Computed values

rev-vdW-DF2 gives PtI<sub>3</sub> (platinum triiodide) (No. 15) a nearest I–Pt separation of 2.650 Å.